First-principles data

* NiPdAgIn (space group Pmmm, no. 47): rMS-RPBEl formation energy -0.17 eV atom⁻¹
* Mg2Zn2SnGeO8 (space group C2/m, no. 12): PBEsol formation energy -1.99 eV atom⁻¹
* CuAt (space group F-43m, no. 216): r2SCAN formation energy -0.21 eV atom⁻¹
* Y4S (space group R-3m, no. 166): optB88-vdW formation energy -0.86 eV atom⁻¹
* BaAu3 (space group R-3m, no. 166): PET-OMat-S (machine-learned potential) formation energy -0.56 eV atom⁻¹
* AgInSTe (space group I212121, no. 24): PBEsol formation energy -0.30 eV atom⁻¹
* ScCuIn (space group P63/mmc, no. 194): vdW-DF-C09 formation energy -0.34 eV atom⁻¹
* TaNbCu3In3 (space group P4mm, no. 99): HSE06 formation energy 0.21 eV atom⁻¹
* Ba2Pb3SnS6 (space group C2, no. 5): PET-MAD-S 1.6 (machine-learned potential) formation energy -1.24 eV atom⁻¹
* BaPt3Ge2 (space group P6/mmm, no. 191): r2SCAN formation energy -0.68 eV atom⁻¹
* MnFe2Ni3 (space group P2/m, no. 10): PET-OMat-S (machine-learned potential) formation energy -0.04 eV atom⁻¹
* Sc2GeO5 (space group Cmc21, no. 36): TM (remark: doubtful: it includes the strain energy of another functional's geometry) formation energy -2.86 eV atom⁻¹
* ZnHgS2 (space group I-42d, no. 122): r2SCAN formation energy -0.61 eV atom⁻¹
* CaZnGa6 (space group P4/mmm, no. 123): PBEsol formation energy -0.14 eV atom⁻¹
* MgHgS2 (space group R3m, no. 160): PBEsol formation energy -0.79 eV atom⁻¹
* LaScCuSi2 (space group I-4m2): PET-MAD-S 1.6 (machine-learned potential) formation energy -0.68 eV atom⁻¹
* Sc2TeS (space group P63/mmc): MACE-MPA-0 (machine-learned potential) formation energy -1.57 eV atom⁻¹
* CrNi5 (space group P-62m): LDA (remark: doubtful) formation energy -0.01 eV atom⁻¹
* Bi3SbSe3Te3 (space group R3m, no. 160): optB86b-vdW (remark: doubtful: it includes the strain energy of another functional's geometry) formation energy -0.28 eV atom⁻¹
* Pt4GaGe (space group P4/mmm): PBEsol formation energy -0.46 eV atom⁻¹
* WRu2Ga (space group Fm-3m, no. 225): LDA formation energy -0.11 eV atom⁻¹
* HfVCN (space group Pmn21, no. 31): r2SCAN+D3(BJ) formation energy -0.91 eV atom⁻¹
* Zn5SSe2Te2 (space group I4mm, no. 107): PBEsol formation energy -0.33 eV atom⁻¹
* Al3NPSb (space group P3m1, no. 156): WC (remark: doubtful: it includes the strain energy of another functional's geometry) formation energy -0.29 eV atom⁻¹